At the r²SCAN level, V2BS (P63/mmc) shows a density of 5.22 g/cc, an energy above the convex hull of competing phases of 284 meV/atom, a cohesive energy per atom of 5.46 eV/atom and a N(EF) of 0.49 per eV per atom.

According to r²SCAN, Bi2Pd2Sb (R3m, No. 160) has a density of 10.11 g/cc, an energy above the convex hull of competing phases of 38 meV/atom, a cohesive energy per atom of 3.32 eV/atom and a N(EF) of 0.35 per eV per atom.

According to r2SCAN+rVV10, PSn (P2/m, No. 10) has a density of 4.90 g/cc, a cohesive energy per atom of 3.55 eV/atom and a N(EF) of 0.06 per eV per atom. Measurements on PSn (hexagonal) find a density of 4.98 g/cm³ (298 K).

At the r²SCAN level, Ca3MgTiN4 (P-1) shows a density of 3.15 g/cc, an energy above the convex hull of competing phases of 11 meV/atom and a cohesive energy per atom of 4.84 eV/atom.

According to r2SCAN+rVV10, Br2RbTl (Fm-3m, No. 225) has a density of 5.80 g/cc, an energy above the convex hull of competing phases of 4 meV/atom and a cohesive energy per atom of 3.00 eV/atom.

At the r²SCAN level, LaPd2Bi2 (P4/nmm) shows a density of 10.26 g/cc, an energy above the convex hull of competing phases of 73 meV/atom, a cohesive energy per atom of 4.05 eV/atom and a N(EF) of 0.44 per eV per atom.

At the PBEsol level, BO4SmSr (R32, No. 155) shows a density of 5.41 g/cc.

According to r²SCAN, BiCHf2 (P63/mmc, No. 194) has a density of 13.23 g/cc, a cohesive energy per atom of 6.32 eV/atom and a N(EF) of 0.407 per eV per atom.

At the r²SCAN level, Sr-åkermanite (MgO7Si2Sr2) (P-421m, No. 113) shows a density of 3.68 g/cc, an energy above the convex hull of competing phases of -18 meV/atom and a cohesive energy per atom of 6.12 eV/atom.

At the r²SCAN level, NaCa2Mg5Pd2 (P4/mbm) shows a density of 3.04 g/cc, an energy above the convex hull of competing phases of 53 meV/atom, a cohesive energy per atom of 2.53 eV/atom and a N(EF) of 0.48 per eV per atom.

According to r²SCAN, BBaGaO4 (P3, No. 143) has a density of 4.70 g/cc, an energy above the convex hull of competing phases of 55 meV/atom and a cohesive energy per atom of 5.83 eV/atom.

At the r2SCAN+rVV10 level, AuS2Sc (R-3m, No. 166) shows a density of 5.69 g/cc.

At the r²SCAN level, CaEr4Sn4Te11 (C2/m, No. 12) shows a density of 6.41 g/cc and an energy above the convex hull of competing phases of 36 meV/atom.

According to optB86b-vdW, HNbSe2 (P63/mmc, No. 194) has a density of 6.14 g/cc and an energy above the convex hull of competing phases of -52 meV/atom.

At the r²SCAN level, BiInO3 (Pnma, No. 62) shows a density of 8.99 g/cc, an energy above the convex hull of competing phases of 36 meV/atom and a cohesive energy per atom of 4.17 eV/atom.

At the rev-vdW-DF2 level, HgPSSe2 (P-1, No. 2) shows a density of 5.66 g/cc and an energy above the convex hull of competing phases of 14 meV/atom.

At the r²SCAN level, Ga5NaO12Ti2 (Pbam, No. 55) shows a density of 4.99 g/cc, an energy above the convex hull of competing phases of -3 meV/atom and a cohesive energy per atom of 5.40 eV/atom.

According to rev-vdW-DF2, MgSiSr (P4/nmm, No. 129) has a density of 3.04 g/cc, an energy above the convex hull of competing phases of -58 meV/atom and a N(EF) of 0.07 per eV per atom.

According to r2SCAN+rVV10, CsGa7 (R-3m) has a density of 5.71 g/cc, an energy above the convex hull of competing phases of -42 meV/atom, a cohesive energy per atom of 2.92 eV/atom and a N(EF) of 0.22 per eV per atom.

At the r²SCAN level, ordered LiIn0.5Ga0.5 (F-43m, No. 216) shows a density of 4.76 g/cc, an energy above the convex hull of competing phases of 25 meV/atom, a cohesive energy per atom of 2.44 eV/atom and a N(EF) of 0.11 per eV per atom.

At the PBEsol level, L12 Ir3Ti (Pm-3m, No. 221) shows a density of 18.42 g/cc and a N(EF) of 0.69 per eV per atom.

According to r²SCAN, zircon-type AsO4Tb has a density of 6.23 g/cc and an energy above the convex hull of competing phases of -228 meV/atom.

At the r2SCAN+D4 level, ClHgI (Pmm2, No. 25) shows a density of 5.77 g/cc.

At the r²SCAN level, BaO8PbW2 (I-4, No. 82) shows a density of 7.30 g/cc, an energy above the convex hull of competing phases of 6 meV/atom and a cohesive energy per atom of 6.10 eV/atom.